| compound | space group | case | method | remark | result |
|---|---|---|---|---|---|
| Al6P5As | P3m1 | -1% biaxial strain in the (0001) plane | PBEsol | - | min. optical phonon freq. at Γ (imag. as negative) 53.65 cm^-1; direction-averaged optical dielectric constant 8.497 |
| PtNi₃Si₄ | Pm | under biaxial strain of +1.5% in the (001) plane | GFN1-xTB (tight binding) | doubtful: it relaxed to a cell whose proportions differ from the given one's by over 8% | E(ε) − E(0) 1.677 meV per atom; average in-plane normal stress (+ tensile, − compressive) 1.260 GPa |